MgCdSi2Sb2As2 in C2; r²SCAN+rVV10 (remark: doubtful: it includes the strain energy of another functional's geometry); ΔH_mix relative to MgCdSi2As4 (I-4) and MgCdSi2Sb4 (I-4): 26.18 meV per atom